Computed values

Compound & Symmetry & Method & Remark & Magnetic moment per atom [μB/atom] \\
\hline
calcite-type FeBO3 & R-3c & r²SCAN & - & 0.0 \\
hexagonal Li$_{3}$P$_{7}$ (trilithium heptaphosphide) & P6$_{3}$, #173 & r²SCAN & - & 0.0 \\
Hg3(AsO4)Cl & P213 & r²SCAN & - & 0.0 \\
trigonal ErAgTe$_{2}$ & P3m1, #156 & r2SCAN+rVV10 & 4f moments left out & 0.0 \\
tetragonal CrCsICl$_{2}$ & I4/mcm, #140 & r²SCAN & - & 0.8 \\
rhombohedral ZnRb$_{4}$Sb$_{2}$ & R-3m, #166 & GGA-PBE & - & 0.0 \\
orthorhombic Ni$_{2}$CsSe$_{2}$ & Cmmm, #65 & r²SCAN & - & 0.0 \\
orthorhombic AlIn$_{3}$N$_{4}$ & Pmn2$_{1}$, #31 & r²SCAN & - & 0.0 \\
hexagonal AuK$_{2}$Cs$_{2}$Sb & P-6m2, #187 & r2SCAN+rVV10 & - & 0.0 \\
hexagonal AcF$_{3}$ (actinium fluoride) & P6$_{3}$/mmc, #194 & r2SCAN+rVV10 & - & 0.0 \\
BaCu2Fe2S5 & Imma & r²SCAN & - & 0.0 \\
triclinic Gd$_{3}$NCl$_{6}$ & P-1, #2 & r2SCAN+rVV10 & the magnetic order is undecided & 0.7 \\
monoclinic Al$_{2}$Mn$_{3}$Si$_{4}$ & C2, #5 & r²SCAN & the magnetic order is undecided & 0.1 \\
hexagonal lithium peroxide & P6$_{3}$/mmc, #194 & GGA-PBE & - & 0.0 \\
trigonal TlLu$_{2}$AsSe$_{2}$ & P-3m1 & rev-vdW-DF2 & - & 0.0 \\
monoclinic CsSbB$_{2}$O$_{6}$ & Cc, #9 & r2SCAN+rVV10 & - & 0.0 \\